{"compound": "tetragonal ZrOTe", "space_group": "P4/nmm", "method": "r2SCAN+rVV10", "in-plane (ab) electron effective mass [m0]": 0.98, "electron effective mass along c [m0]": 1.9}
{"compound": "monoclinic Na₃Ba₂NpSe₆", "space_group": "C2/m", "method": "r2SCAN+rVV10", "electron effective mass me* along the b direction [m0]": 1.7, "me* (5° from c*) [m0]": 2.5, "effective mass of electrons at an angle of 5° to the crystallographic a axis [m0]": 14}
{"compound": "monoclinic LiRhP₄O₁₂", "space_group": "C2/c", "method": "r2SCAN", "electron effective mass along c [m0]": 0.72, "electron effective mass me* along the b direction [m0]": 0.96}
{"compound": "monoclinic Li₄BeCl₆", "space_group": "Cc", "method": "r2SCAN", "electron effective mass me* at 7° to [101̄] [m0]": 0.52, "me* perpendicular to that axis [m0]": 0.53}